Computed values

Calculations on the (110) surface of PdNi3B2 (space group Fmm2) (5.6 Å film) with vdW-DF (remark: doubtful: it includes the strain energy of another functional's geometry) yield a surface energy of 1.7 J/m2.
With GAM, we obtain for the (100) surface of Y3IrO (yttrium iridium oxide) (space group Cmcm) (7.3 Å thick film) (remark: doubtful: it includes the strain energy of another functional's geometry) a surface energy of 1.1 J/m2.
With PET-OMat-S (machine-learned potential), we obtain for the (010) surface of RhNi3Si2 (rhodium nickel silicide) (space group Pmc21) (13.8 Å thick film) a surface energy of 2.0 J/m2.
With PBEsol, we obtain for the (100) surface of SnZn2Sb2 (tin zinc antimonide) (space group I4cm) (12.5 Å thick film) a surface energy of 0.4 J/m2.
Calculations on the (11-20) surface of NbRuGe (space group P-6m2) (10.6 Å film) with HSE12 (remark: doubtful: it includes the strain energy of another functional's geometry) yield a surface energy of 2.6 J/m2.
With PBEsol, we obtain for the (111) surface of K2Po (space group Fm-3m) (19.1 Å film) a surface energy of 0.1 J/m2.
With MACE-MPA-0 (machine-learned potential), we obtain for the (010) surface of Zr-Co-Ga compound Zr3Co2Ga4 (space group C2/m) (8.1 Å thick film) a surface energy of 1.7 J/m2.
Calculations on the (001) surface of Zr5S2 (space group C2/c) (12.7 Å film) with HSE06 (remark: doubtful: it includes the strain energy of another functional's geometry) yield a surface energy of 1.7 J/m2.
With PBEsol, we obtain for the (110) surface of NbW2Mo (space group Fm-3m) (11.2 Å film) a surface energy of 3.3 J/m2.
Calculations on the (101) surface of TaWSi4 (tantalum tungsten silicide) (space group P4/mmm) (12.0 Å thick film) with WC (remark: doubtful: it includes the strain energy of another functional's geometry) yield a surface energy of 2.4 J/m2.
With BLYP, we obtain for the (010) surface of KCO2H (space group Cmcm) (10.2 Å film) (remark: doubtful: it includes the strain energy of another functional's geometry) a surface energy of 0.2 J/m2.
Calculations on the (110) surface of Co-Ni-Al compound Co4NiAl5 (space group P4/mmm) (8.0 Å thick film) with r2SCAN yield a surface energy of 2.3 J/m2.
With BEEF-vdW, we obtain for the (100) surface of LaNi4In6 (space group I-42m) (10.0 Å film) (remark: doubtful: it includes the strain energy of another functional's geometry) a surface energy of 1.2 J/m2.
With r2SCAN, we obtain for the (110) surface of Ir-In compound IrIn3 (space group Pnma) (5.5 Å thick film) a surface energy of 0.9 J/m2.
Calculations on the (010) surface of Cr3C (chromium carbide) (space group Pnma) (9.9 Å thick film) with r2SCAN yield a surface energy of 3.6 J/m2.
Calculations on GeNi3PdSi(11-20) (space group P3m1) (5.9 Å thick film) with PBEsol yield a surface energy of 1.8 J/m2.
With HSE12s, we obtain for the (11-20) surface of KRhF6 (potassium rhodium fluoride) (space group R-3) (7.5 Å thick film) (remark: doubtful: it includes the strain energy of another functional's geometry) a surface energy of 0.0 J/m2.
With r2SCAN, we obtain for the (11-20) surface of MgPbS2 (magnesium lead sulfide) (space group R-3m) (3.9 Å thick film) a surface energy of 0.3 J/m2.
Calculations on the (100) surface of Ta-Nb-Mo compound TaNb2Mo3 (space group Cmm2) (9.6 Å thick film) with HSE06 (remark: doubtful: it includes the strain energy of another functional's geometry) yield a surface energy of 3.3 J/m2.
With PBEsol, we obtain for Al2GaP2Sb(100) (space group I-4m2) (8.0 Å thick film) a surface energy of 0.7 J/m2.
With PBEsol, we obtain for the (010) surface of Ca-Zn-Ga compound Ca6Zn5Ga (space group Cmmm) (15.3 Å thick film) a surface energy of 0.7 J/m2.
With PBEsol, we obtain for the (010) surface of Bi3InS6 (bismuth indium sulfide) (space group P21/m) (8.0 Å thick film) a surface energy of 0.4 J/m2.
Calculations on the (010) surface of Ir-In compound IrIn (space group C2/m) (6.7 Å thick film) with r2SCAN yield a surface energy of 1.3 J/m2.
With PET-OMat-S (machine-learned potential), we obtain for AsMnO8Y2(100) (space group I-4m2) (7.1 Å thick film) a surface energy of 0.5 J/m2.
With PET-OMat-S (machine-learned potential), we obtain for the (100) surface of CsCaMnCl6 (cesium calcium manganese chloride) (space group C2) (13.8 Å thick film) a surface energy of 0.1 J/m2.
Calculations on the (001) surface of Ca-La-Zn compound CaLa2Zn (space group Immm) (6.1 Å thick film) with N12 yield a surface energy of 1.0 J/m2.
Calculations on the (11-20) surface of Mo-Co-Ni compound MoCoNi (space group P3m1) (3.9 Å thick film) with TM (remark: doubtful: it includes the strain energy of another functional's geometry) yield a surface energy of 2.7 J/m2.
Calculations on the (11-20) surface of La3ZnN (lanthanum zinc nitride) (space group R-3c) (7.0 Å thick film) with r2SCAN yield a surface energy of 0.9 J/m2.
Calculations on the (110) surface of Ti-Ta-Al compound Ti4TaAl5 (space group P4/mmm) (5.9 Å thick film) with r2SCAN yield a surface energy of 1.9 J/m2.
Calculations on the (110) surface of RhCo2Al3 (space group P4/mmm) (6.1 Å film) with PBEsol yield a surface energy of 2.3 J/m2.
Calculations on the (10-10) surface of SrMgPt2Si2 (strontium magnesium platinum silicide) (space group P-3m1) (11.0 Å thick film) with HSE06 (remark: doubtful: it includes the strain energy of another functional's geometry) yield a surface energy of 1.5 J/m2.
With PET-OMat-S (machine-learned potential), we obtain for As3BGa3N(010) (space group Cm) (3.7 Å thick film) a surface energy of 0.1 J/m2.